r2SCAN predicts that Ti3Rh2Cd3 (P4/mmm) has a ρ of 8.23 g/cc, a decomposition energy (negative if stable) of 32 meV per atom, a crystal binding energy relative to isolated atoms of 3.94 eV/atom and a D(E_F) of 0.43 per eV per atom.
PBEsol gives orthorhombic perovskite CaVO3 a ρ of 4.42 g/cc, a decomposition energy (negative if stable) of -52 meV per atom and a D(E_F) of 0.36 per eV per atom. Experimentally, it has a density of 4.291 g/cm³ (perovskite type, X-ray cell volume).
r2SCAN gives FeCo4Al (P3m1) a ρ of 7.76 g/cc, a decomposition energy (negative if stable) of 35 meV per atom, a crystal binding energy relative to isolated atoms of 4.75 eV/atom and a D(E_F) of 0.63 per eV per atom.
r2SCAN predicts that Bi15NiV16O64 (I-4m2) has a ρ of 6.18 g/cc and a crystal binding energy relative to isolated atoms of 5.15 eV/atom.
r2SCAN gives MgB2C2 (Pnnm) a ρ of 2.53 g/cc, a decomposition energy (negative if stable) of -108 meV per atom and a crystal binding energy relative to isolated atoms of 6.08 eV/atom.
r2SCAN gives LaRhIn2 (Cmcm) a ρ of 8.43 g/cc, a decomposition energy (negative if stable) of -47 meV per atom, a crystal binding energy relative to isolated atoms of 4.31 eV/atom and a D(E_F) of 0.40 per eV per atom.
r2SCAN gives CdAlBiTe (R3m) a ρ of 5.89 g/cc, a decomposition energy (negative if stable) of 2 meV per atom and a crystal binding energy relative to isolated atoms of 2.59 eV/atom.
r2SCAN predicts that Cu3VSe4 (P-43m) has a ρ of 5.33 g/cc, a decomposition energy (negative if stable) of -124 meV per atom and a crystal binding energy relative to isolated atoms of 3.89 eV/atom.
r2SCAN gives V4CrRu (P3m1) a ρ of 7.69 g/cc, a decomposition energy (negative if stable) of 40 meV per atom, a crystal binding energy relative to isolated atoms of 4.95 eV/atom and a D(E_F) of 0.58 per eV per atom.
HSE06 gives Sr2GaN (Pnma) a ρ of 4.40 g/cc and a decomposition energy (negative if stable) of 50 meV per atom.
r2SCAN+rVV10 gives NaZn2GaSe4 (I-42m) a ρ of 4.61 g/cc, a decomposition energy (negative if stable) of 54 meV per atom and a crystal binding energy relative to isolated atoms of 3.16 eV/atom.
HSEsol predicts that Ag8In8Te7Se8Cl (C2) has a ρ of 5.79 g/cc and a decomposition energy (negative if stable) of 59 meV per atom.
r2SCAN predicts that Ba2YO4 (I4/mmm) has a ρ of 5.51 g/cc, a decomposition energy (negative if stable) of 115 meV per atom, a crystal binding energy relative to isolated atoms of 5.69 eV/atom and a D(E_F) of 0.57 per eV per atom.
r2SCAN gives ZrNbC (Pnma) a ρ of 6.96 g/cc, a decomposition energy (negative if stable) of 83 meV per atom, a crystal binding energy relative to isolated atoms of 7.19 eV/atom and a D(E_F) of 0.51 per eV per atom.
r2SCAN+U predicts that Ca8BiMo15O32 (C2/m) has a ρ of 5.61 g/cc.
r2SCAN gives Li4GaGe (P6/mmm) a ρ of 3.18 g/cc, a decomposition energy (negative if stable) of 48 meV per atom, a crystal binding energy relative to isolated atoms of 2.50 eV/atom and a D(E_F) of 0.20 per eV per atom.
r2SCAN predicts that Sc2Nb3Si3 (Amm2) has a ρ of 5.43 g/cc, a decomposition energy (negative if stable) of 25 meV per atom, a crystal binding energy relative to isolated atoms of 5.91 eV/atom and a D(E_F) of 0.39 per eV per atom.
r2SCAN predicts that Zr6ON2 (P-31m) has a ρ of 6.83 g/cc, a decomposition energy (negative if stable) of 24 meV per atom, a crystal binding energy relative to isolated atoms of 6.73 eV/atom and a D(E_F) of 0.72 per eV per atom.
r2SCAN gives Gd2SiI2 (P-3m1) a ρ of 5.72 g/cc, a decomposition energy (negative if stable) of -8 meV per atom and a crystal binding energy relative to isolated atoms of 4.34 eV/atom.
r2SCAN gives Zr4Ga3C6 (P6_3/mmc) a ρ of 6.53 g/cc, a decomposition energy (negative if stable) of 162 meV per atom, a crystal binding energy relative to isolated atoms of 6.38 eV/atom and a D(E_F) of 0.08 per eV per atom.
r2SCAN predicts that MnCo2Sn3 (Cmmm) has a ρ of 8.19 g/cc, a decomposition energy (negative if stable) of 83 meV per atom, a crystal binding energy relative to isolated atoms of 3.75 eV/atom and a D(E_F) of 0.32 per eV per atom.
r2SCAN gives samarium orthoantimonate (P2_1/c) a ρ of 7.14 g/cc and a decomposition energy (negative if stable) of -64 meV per atom.
r2SCAN gives lutetium disilicate (P4_32_12) a ρ of 6.70 g/cc, a decomposition energy (negative if stable) of 9 meV per atom and a crystal binding energy relative to isolated atoms of 6.92 eV/atom. Measurements on Lu2Si2O7 (thortveitite type, monoclinic, C2/m) find a density of 6.23 g/cm³.
r2SCAN gives copper niobium selenide (I-42m) a ρ of 5.71 g/cc, a decomposition energy (negative if stable) of 155 meV per atom and a crystal binding energy relative to isolated atoms of 3.98 eV/atom.
r2SCAN predicts that Au2ZrAl (Fm-3m) has a ρ of 11.77 g/cc, a decomposition energy (negative if stable) of 32 meV per atom and a D(E_F) of 0.29 per eV per atom.
r2SCAN+rVV10 gives Cu2HgSnSe3S (Cm) a ρ of 6.34 g/cc, a decomposition energy (negative if stable) of 17 meV per atom and a crystal binding energy relative to isolated atoms of 3.29 eV/atom.
LDA gives Zn5TeSe4 (I-4) a ρ of 5.67 g/cc and a decomposition energy (negative if stable) of 10 meV per atom.
r2SCAN predicts that Sr3Ga4O9 (R32) has a ρ of 5.96 g/cc, a decomposition energy (negative if stable) of 154 meV per atom and a crystal binding energy relative to isolated atoms of 5.04 eV/atom.
r2SCAN predicts that CuZr24W7N48 (Cm) has a ρ of 7.04 g/cc, a crystal binding energy relative to isolated atoms of 6.64 eV/atom and a D(E_F) of 0.18 per eV per atom.
r2SCAN gives Ba7TiTa8O16N8 (Pm) a ρ of 8.31 g/cc, a decomposition energy (negative if stable) of 138 meV per atom and a crystal binding energy relative to isolated atoms of 6.69 eV/atom.
r2SCAN predicts that LaRh3 (R-3m) has a ρ of 10.28 g/cc, a decomposition energy (negative if stable) of -1 meV per atom, a crystal binding energy relative to isolated atoms of 5.61 eV/atom and a D(E_F) of 0.99 per eV per atom.
r2SCAN gives Pd5Cu2Al (Pbam) a ρ of 10.28 g/cc, a decomposition energy (negative if stable) of 8 meV per atom, a crystal binding energy relative to isolated atoms of 4.39 eV/atom and a D(E_F) of 0.25 per eV per atom.